Computed values

r²SCAN+rVV10 gives a neutral tellurium vacancy in Hg2Ba13Te13 (space group I4/mmm, no. 139) a change of the net moment by a vacancy of 0.05 μB.

r²SCAN gives a neutral oxygen vacancy in Hf4Mg3SrO12 (space group R3, no. 146) a change of the net moment by a vacancy of 0.00 μB.

PBEsol gives a neutral oxygen vacancy in Ru4HgPb3O14 (space group R-3m, no. 166) a change of the net moment by a vacancy of 0.00 μB.

r²SCAN gives a neutral silver vacancy in VCuAgRbTe4 (space group Ama2, no. 40) a change of the net moment by a vacancy of 0.00 μB.

r²SCAN predicts that a neutral oxygen vacancy in AlAsO4 (space group P-421m, no. 113) has a change of the net moment by a vacancy of 0.00 μB.

r²SCAN predicts that a neutral oxygen vacancy in Nb8Na7O24 (space group R3, no. 146) has a change of the net moment by a vacancy of 0.00 μB.

r²SCAN predicts that a neutral Al vacancy in HfAl4C4 (space group P-6m2) has a change of the net moment by a vacancy of 0.00 μB.

r²SCAN predicts that a neutral oxygen vacancy in Eu2PrO3 (space group P-3m1, no. 164) (remark: 4f moments left out) has a change of the net moment by a vacancy of 0.03 μB.